Computed values

LDA run on CrRh₃ in Pm-3m, no. 221, (111) face, film thickness 4.3 Å finished: electron work function = 5.29 eV
r²SCAN run on SrPtCuAl5 in Imm2, neutral Al interstitial, 32-atom cell, from the pure elements finished: formation enthalpy = 2.12 eV
HSE06 run on Fe₆Co₂N, film with its surfaces parallel to the (101) planes, thickness: approx. 8 Å, indexing: ordered cell, substitution: Ni for outermost Co finished: electron work function = 4.66 eV
HSEsol run on Mg₄SeTe₃ in R3m, no. 160, (11-20) face, film thickness 4.5 Å finished: calculated band gap = 3.73 eV